Computed values

## hexagonal CsC6 in P63/mmc, #194
r²SCAN results
color coordinate L*: 78
colour parameter a*: -15
yellowness (b*): 65
C* value in CIELAB color space: 67

## hexagonal FrZnBi in P-6m2, #187
r2SCAN+rVV10 results
color coordinate L*: 68
colour parameter a*: 2
yellowness (b*): -4
C* value in CIELAB color space: 5

## SrPd3B in I4mm
r²SCAN results
color coordinate L*: 77
colour parameter a*: -1
yellowness (b*): 2
C* value in CIELAB color space: 2

## cubic Nb6VSn in Pm-3, #200
r²SCAN results
color coordinate L*: 83
colour parameter a*: -1
yellowness (b*): 3
C* value in CIELAB color space: 3